Calculated properties

BeNi7Sn8(BO3)16 in R-3, no. 148 by r2SCAN+U -> formation energy -2.22 eV per atom
Ti16N15 in Im-3m, no spin by r2SCAN -> formation energy -1.91 eV per atom
Hf2Mn3Ir in P63/mmc, no. 194 by r2SCAN -> formation energy -0.47 eV per atom
MgGa2Te2Se2 in C2, no. 5 by r2SCAN+rVV10 -> formation energy -0.74 eV per atom